Calculations on CaAu2O4 [I41/a, no. 88] with HSE yield an energy of formation of -1.0 eV per atom.
Calculations on the (001) surface of Cd5Se4S [I-4m2] with r²SCAN yield a surface energy of 0.5 J/m².